First-principles data

LiCu5Mg3Zn4Al4Se16 (P1) was studied in hybrid DFT (HSE06), where its calculated minimum direct band gap equals 1.64 eV.
Ir8TlW (I4/mmm, No. 139) was studied in DFT (r2SCAN), where its surface energy weighted by Wulff facet area fractions equals 0.64 J/m², its surface area fraction of the dominant form on the equilibrium crystal shape equals 83 %, its flatness of the Wulff construction equals 9.06, its elongation of the Wulff shape equals 1 and its ECS sphericity equals 0.47.
Within DFT (r2SCAN), Ga2N4SnZn (Pc, No. 7) is found to have a magnetic moment per atom of 0.00 μ_B/atom.
Sr3Al10Si2 (I4/mmm) was studied in DFT (r2SCAN), where its E_surf for the lowest-energy termination of the most easily formed face equals 0.55 J/m² and its work function Φ for the most stable facet and termination equals 1.75 eV.
Within hybrid DFT (HSE06), chalcopyrite zinc silicon phosphide is found to have a calculated minimum direct band gap of 1.99 eV. Measurements on it find a smallest direct gap of 3.03 eV (80 K, thermoreflection).
Within DFT (r2SCAN), the (20-25) surface of Zr2TaRe3 (R-3m) is found to have a work function Φ of 3.69 eV.
Within DFT (r2SCAN), B4Nb3Re2Ti (Pmm2, No. 25) is found to have a ρ_calc of 10.25 g/cc, a decomposition energy ΔEd (compound minus competing phases) of 115 meV/atom, an atomisation energy per atom of 7.06 eV/atom and a total DOS at the Fermi energy of 0.46 per eV per atom.
Cr12As24H (Pm) (no spin) was studied in DFT (r2SCAN), where its ρ_calc equals 7.32 g/cc, its atomisation energy per atom equals 3.04 eV/atom and its total DOS at the Fermi energy equals 0.383 per eV per atom.
CaGaHfLaO6 (Pc, No. 7) was studied in DFT (r2SCAN), where its magnetic moment per atom equals 0.00 μ_B/atom.
Within DFT (r2SCAN), the (1 0 0) surface plane of GeOs4Si3 (P21, No. 4) is found to have an adsorption energy of the undissociated CH4 molecule with the r²SCAN meta-GGA of -0.22 eV.
Within hybrid DFT (HSE06), fergusonite LuNbO4 (C2/c) is found to have a formation energy from the elements of -3.25 eV/atom.
Within BEEF-vdW, Ni2SiTa3 (Fd-3m, No. 227) (compare: mixture) is found to have a formation energy calculated with the BEEF-vdW functional of -0.391 eV/atom, a σ(ΔEf) over the BEEF-vdW ensemble of 0.098 eV/atom, an ensemble error estimate for the energy with respect to the mixture of competing phases of 17 meV/atom and an ensemble probability of stability against decomposition into its competing phases of 0.00 %.
O4PtZn2 (Cmm2, No. 35) was studied in hybrid DFT (HSE06), where its calculated minimum direct band gap equals 2.64 eV, its calculated E_gap with SO coupling equals 2.68 eV, its ρ_calc equals 8.26 g/cc and its decomposition energy ΔEd (compound minus competing phases) equals 27 meV/atom.
CuF8Nb (P2/c, No. 13) was studied in r2SCAN+rVV10, where its bulk modulus B0 equals 26 GPa.
Within DFT (r2SCAN), the (11-20) surface of Ni2In2Ga (P-3m1) (no spin) is found to have a work function Φ of 4.51 eV.
The (310) surface of Lu2MgO4 (Fd-3m) was studied in DFT (r2SCAN), where its specific surface energy equals 1.40 J/m².
Within DFT (r2SCAN), the (1 1 2) surface plane of Al2Pt5 (Ibam, No. 72) is found to have an adsorption energy of the undissociated H2O molecule with the r²SCAN meta-GGA of -0.92 eV.
Within DFT (r2SCAN), B1 hafnium carbide (without spin polarization) is found to have a formation energy from the elements of -1.09 eV/atom. In experiments on HfC (B1, Fm-3m), the formation enthalpy is -230.3 kJ/mol (298 K).
Within band alignment in G0W0 (on r2SCAN's bands), the (0 0 1) surface plane of Bi2CrO14V2W (P-1, No. 2) is found to have an IP (G0W0) of 10.09 eV and a G0W0 electron affinity of the most stable surface of 7.52 eV.
Within DFT (r2SCAN), magnesium tetrafluoroborate (I4/m, No. 87) is found to have a V/N of 14.7 Å³ per atom.
GeS4Zn2 (I-42m, No. 121) was studied in hybrid DFT (HSE06), where its calculated band gap equals 3.62 eV.
Within DFT (r2SCAN), GaIr2O6 (P321, No. 150) (remark: the magnetic order is undecided) is found to have a largest site-resolved magnetic moment of 0.54 μ_B, a μ_0M_s of 0.00 T, a magnitude of the spin polarisation P at the Fermi energy of 0.00 % and an E(lowest non-FM order) − E(FM) of -2 meV per magnetic atom.
Al2O9Rh4 (P-3c1, No. 165) was studied in hybrid DFT (HSE06), where its V/N equals 9.8 Å³ per atom.
N4OTi5 (Immm, No. 71) was studied in DFT (r2SCAN), where its elongation of the Wulff shape equals 1.02, its flatness of the Wulff construction equals 1.02, its surface energy weighted by Wulff facet area fractions equals 1.42 J/m², its E_form (5 nm NP) equals -1.958 eV/atom and its ECS sphericity equals 0.83.
Within DFT (r2SCAN), Bi2NaNb3 (P4/mmm, No. 123) is found to have a ρ_calc of 8.77 g/cc, a decomposition energy ΔEd (compound minus competing phases) of -13 meV/atom, an atomisation energy per atom of 4.33 eV/atom and a total DOS at the Fermi energy of 0.49 per eV per atom.
Within DFT (r2SCAN), N3Pt6Ru3Ti7 (Pm-3m, No. 221) is found to have a formation energy from the elements of -1.15 eV/atom.
The (0 1 0) surface plane of Ga5InPt3 (Imm2, No. 44) was studied in DFT (r2SCAN), where its specific surface energy equals 0.99 J/m².
Within DFT (r2SCAN), Sr2Cu2Al (Immm) is found to have a bulk modulus B0 of 36 GPa.
Within hybrid DFT (HSE06), F8PbSn (C2/m, No. 12) is found to have a calculated minimum direct band gap of 4.17 eV and a calculated E_gap with SO coupling of 4.15 eV.
Within DFT (PBEsol), Sc4Zr3WN8 (R-3m) is found to have a ρ_calc of 6.99 g/cc, a decomposition energy ΔEd (compound minus competing phases) of 39 meV/atom and a total DOS at the Fermi energy of 0.28 per eV per atom.
The (1 0 0) surface plane of GeMg2Te4 (I-4, No. 82) was studied in r2SCAN+rVV10 (remark: perhaps lowered by a distortion), where its specific surface energy equals 0.46 J/m².
Te2SO7 (Pmn21) was studied in r2SCAN+rVV10, where its shear modulus equals 22 GPa and its Young's modulus (Y) equals 56 GPa.